At the optB88-vdW//r2SCAN+rVV10 level, TaCl5 adsorbed on a full inhibitor layer of aniline (bound by aniline → C6H6N* + ½ H2; 2.7 per nm²), less one molecule per cell, on bare W(110) (1.48 nm² cell) (remark: not checked against measurements) shows an adsorption energy for molecular (undissociated) adsorption, negative if favorable of -3.29 eV.
At the optB88-vdW//r2SCAN+rVV10 level, (cyclopentadienyl)tris(dimethylamido)hafnium adsorbed on a full inhibitor layer of (dimethylamino)dimethyl(octyl)silane (bound by SiMe2(nOct)(NMe2) + H* → SiC10H23* + C2H7N; 2.8 per nm²), less one molecule per cell, on OH-terminated amorphous SiO2 (4.1 OH nm⁻²) (A = 1.45 nm² per cell) (remark: not checked against measurements; a better pose may have been missed; one patch of a glass that a learned potential made; the reference layer relaxed to a lower form; the slab has a lower form) shows an adsorption energy for molecular (undissociated) adsorption, negative if favorable of -1.22 eV.
According to r2SCAN+rVV10, (cyclopentadienyl)tris(dimethylamido)hafnium adsorbed on a full inhibitor layer of 1-octanethiol (bound by OctSH + OH* → C8H17S* + H2O; 4.2 per nm²) on OH-terminated amorphous HfO2 (6.7 OH nm⁻²) (A = 1.19 nm² per cell) (remark: not checked against measurements; one patch of a glass that a learned potential made) has an adsorption energy for molecular (undissociated) adsorption, negative if favorable of -0.71 eV.
At the rev-vdW-DF2//r2SCAN+rVV10 level, bis(ethylcyclopentadienyl)ruthenium adsorbed on a full inhibitor layer of aniline (bound by aniline → C6H6N* + ½ H2; 3.9 per nm²) on bare Cu(100) slab (A = 1.01 nm² per cell) (remark: not checked against measurements; crowded by its periodic images) shows an adsorption energy for molecular (undissociated) adsorption, negative if favorable of -0.77 eV.
At the optB88-vdW//r2SCAN+rVV10 level, Mo(CO)6 adsorbed on a full inhibitor layer of 2,2,6,6-tetramethyl-3,5-heptanedione (enol) (bound by Hthd → C11H19O2* + ½ H2; 1.7 per nm²), less one molecule per cell, on clean (100)-oriented TiN surface (A = 1.78 nm² per cell) (remark: not checked against measurements; its electronic state is in doubt) shows an adsorption energy for molecular (undissociated) adsorption, negative if favorable of -1.45 eV.
According to rev-vdW-DF2//r2SCAN+rVV10, MoO2Cl2 adsorbed on a full inhibitor layer of aniline (bound by aniline → C6H6N* + ½ H2; 3.3 per nm²) on bare Ru(10-10) slab (A = 0.92 nm² per cell) (remark: not checked against measurements; its electronic state is in doubt; r2SCAN+rVV10's magnetism here may be an artefact; the inhibitors move aside, over an unknown barrier) has an adsorption energy for molecular (undissociated) adsorption, negative if favorable of -1.00 eV.